cubic Cu2Lu [#227] by PBEsol → orientationally averaged unscreened plasma frequency 5.340 eV, direction-averaged resistivity scaling figure of merit (ρ0λ) 8.280 10⁻¹⁶ Ω m², Poisson's ratio (Voigt–Reuss–Hill average) 0.362, aggregate compressional wave velocity VP 3.770 km/s, aggregate shear-wave velocity VS 1.751 km/s, θD from elastic constants 235.3 K
monoclinic ordered Sc2Se1.5S0.5Te [#5], -1% biaxial strain in the (010) plane by PBEsol → volume 25.1 Å3/atom
orthorhombic SrH2 by r2SCAN → θD from elastic constants 379.1 K
rhombohedral ordered In0.2Al0.8P0.2As0.8 [#160] by PBEsol+D3(BJ) (remark: doubtful: it includes the strain energy of another functional's geometry) → ΔHf -0.34 eV atom⁻¹